1. CaIrGaSi in #160, on the lattice of CaIrGaAl: DFT-r2SCAN density of states within about 0.2 eV of the Fermi level 0.429 states/eV per atom, mean Fermi velocity 6.557 10⁵ m/s, Drude plasma energy (mean over directions) 5.071 eV, Drude plasma energy (in the basal plane) 5.503 eV, Drude plasma energy (along c) 4.072 eV, resistivity times mean free path, ρλ (mean over directions) 13.72 10⁻¹⁶ Ω m²
2. TaCo4Al5 in #123: DFT-r2SCAN density of states within about 0.2 eV of the Fermi level 0.398 states/eV per atom
3. Mo2RuNi in #47: DFT-r2SCAN density of states within about 0.2 eV of the Fermi level 0.881 states/eV per atom, mean Fermi velocity 3.695 10⁵ m/s, Drude plasma energy (mean over directions) 6.100 eV, resistivity times mean free path, ρλ (mean over directions) 7.537 10⁻¹⁶ Ω m²
4. ScRhPtIn in I-4m2: vdW-DF-cx density of states within about 0.2 eV of the Fermi level 0.302 states/eV per atom, mean Fermi velocity 6.740 10⁵ m/s
5. Pd3Au in #139, at 8 GPa: HISS (remark: doubtful: it relaxed to a cell whose proportions differ from the given one's by over 8%) density of states within about 0.2 eV of the Fermi level 0.649 states/eV per atom, mean Fermi velocity 5.385 10⁵ m/s
6. TaF4 in I4/mmm, -1% biaxial strain in the (001) plane: vdW-DF3-opt1 density of states within about 0.2 eV of the Fermi level 0.576 states/eV per atom, energy relative to the unstrained cell 2.934 meV/atom, mean in-plane stress, positive in tension -3.732 GPa
7. Sr2NiSi3 in #25: r2SCAN+rVV10 density of states within about 0.2 eV of the Fermi level 0.365 states/eV per atom
8. Ta3TiW4 in P4/mmm: DFT (LDA) density of states within about 0.2 eV of the Fermi level 0.907 states/eV per atom
9. ZnSn in #221: DFT-r2SCAN density of states within about 0.2 eV of the Fermi level 0.430 states/eV per atom, mean Fermi velocity 14.23 10⁵ m/s, Drude plasma energy (mean over directions) 11.65 eV, resistivity times mean free path, ρλ (mean over directions) 5.908 10⁻¹⁶ Ω m²
10. NbRuIrMo in #47: DFT-HSE06 density of states within about 0.2 eV of the Fermi level 0.770 states/eV per atom, mean Fermi velocity 6.282 10⁵ m/s, shear modulus (Hill average) 114.6 GPa, Young's modulus (Hill average) 305.0 GPa, Poisson's ratio (Hill average) 0.331, longitudinal speed of sound in a polycrystal 5.821 km/s
11. B2 NiMn: LDA (VWN) density of states within about 0.2 eV of the Fermi level 0.802 states/eV per atom, mean Fermi velocity 3.489 10⁵ m/s, spin polarisation near the Fermi level -62.01 %, largest spin moment on one atom 3.367 μB
12. rutile IrO2: DFT-r2SCAN density of states within about 0.2 eV of the Fermi level 0.478 states/eV per atom, Drude plasma energy (mean over directions) 3.894 eV, Drude plasma energy (in the basal plane) 4.203 eV, Drude plasma energy (along c) 3.187 eV, resistivity times mean free path, ρλ (mean over directions) 12.07 10⁻¹⁶ Ω m², resistivity times mean free path, ρλ (in the basal plane) 10.79 10⁻¹⁶ Ω m²
13. HfTiCN in I41md, on the lattice of HfZrCN: DFT-r2SCAN density of states within about 0.2 eV of the Fermi level 0.336 states/eV per atom
14. LiTe2S in Cm: DFT-HSE06 density of states within about 0.2 eV of the Fermi level 0.251 states/eV per atom, mean Fermi velocity 4.653 10⁵ m/s
15. SrAuCuGe2 in #119: MS-B86bl density of states within about 0.2 eV of the Fermi level 0.313 states/eV per atom
16. Ge2In2S5 in #164: LAK density of states within about 0.2 eV of the Fermi level 0.172 states/eV per atom